Calculated properties

MgHfN2 (I41/amd) / MACE-MPA-0 (machine-learned potential) / formation energy: -1.54 eV/atom
LaSc3O6 (R-3, rhombohedral) / WC (remark: doubtful: it includes the strain energy of another functional's geometry) / formation energy: -3.56 eV/atom
ordered Sn0.4Si0.1Ge0.5 (Imm2, orthorhombic) / LDA (remark: doubtful: it includes the strain energy of another functional's geometry) / formation energy: 0.07 eV/atom
TaIrCoAl (P4mm) / RPA@r²SCAN (remark: doubtful: it includes the strain energy of another functional's geometry) / formation energy: -0.57 eV/atom
TaTiSi (I4/mmm, tetragonal) / WC (remark: doubtful: it includes the strain energy of another functional's geometry) / formation energy: -0.60 eV/atom
Au3Sb (I4/mmm, tetragonal) / PET-OMat-S (machine-learned potential) / formation energy: 0.03 eV/atom
Zn2SeTe (P3m1) / r²SCAN+SOC / formation energy: -0.67 eV/atom
MgInSc2Ni (Cmcm, orthorhombic) / r²SCAN / formation energy: -0.38 eV/atom
La2Ag3AuSi4 (C222, orthorhombic) / r²SCAN / formation energy: -0.55 eV/atom
NaInTe2 (P-4m2, tetragonal) / PET-MAD-S 1.6 (machine-learned potential) / formation energy: -0.75 eV/atom
YInW2O8 (P-3m1, trigonal) / HSE06 / formation energy: -2.36 eV/atom
In3B3As2Sb4 (P3m1, trigonal) / r²SCAN / formation energy: 0.25 eV/atom
MgHg2ZnTe4 (Pmm2, orthorhombic) / HSE06 / formation energy: -0.55 eV/atom
AgMnCdAlO4 (I-4) / mBEEF / formation energy: -1.84 eV/atom
Sc2Co3Ga (R-3m, rhombohedral) / PBEsol / formation energy: -0.46 eV/atom
Ba2TlNbO6 (Fm-3m, cubic) / HSE06 / formation energy: -2.46 eV/atom
ZrZnGe2 (P4/nmm, tetragonal) / LDA / formation energy: -0.54 eV/atom
TiAl2Si (I4/mmm) / TM / formation energy: -0.47 eV/atom
Ga3Al2P2Bi3 (R3m, rhombohedral) / PET-MAD-S 1.6 (machine-learned potential) / formation energy: -0.13 eV/atom
SrCaCd4O6 (C2, monoclinic) / HSE06 / formation energy: -1.66 eV/atom
Rb2MgH4 (I4/mmm) / HSE06 (remark: doubtful: it includes the strain energy of another functional's geometry) / formation energy: -0.26 eV/atom
ScCu2Si2 (I4/mmm, tetragonal) / r²SCAN / formation energy: -0.53 eV/atom
CdSnGeO4 (Pmc21) / MACE-MPA-0 (machine-learned potential) (remark: doubtful: it relaxed to a cell whose proportions differ from the given one's by over 8%) / formation energy: -1.41 eV/atom
TaRuIrCo (Pmmm) / SCAN+rVV10 / formation energy: -0.43 eV/atom
LaZrNi2 (Amm2) / optB86b-vdW (remark: doubtful: it includes the strain energy of another functional's geometry) / formation energy: -0.31 eV/atom
RbLaTl2I6 (R3, rhombohedral) / SevenNet-0 (machine-learned potential) / formation energy: -1.35 eV/atom
VTe2 (P63mc) / LDA (remark: doubtful: it includes the strain energy of another functional's geometry) / formation energy: -0.22 eV/atom
Ti2MoB6 (P6/mmm, hexagonal) / PBEsol / formation energy: -0.90 eV/atom
TiMoSb (I4mm, tetragonal) / PBEsol / formation energy: -0.21 eV/atom
CaCo2Si2N (I4/mmm, tetragonal) / r²SCAN / formation energy: -0.74 eV/atom
Ga2SeSTe (Cc, monoclinic) / WC (remark: doubtful: it includes the strain energy of another functional's geometry) / formation energy: -0.50 eV/atom
ordered CdS0.375Se0.625 (R3m, rhombohedral) / PBEsol / formation energy: -0.59 eV/atom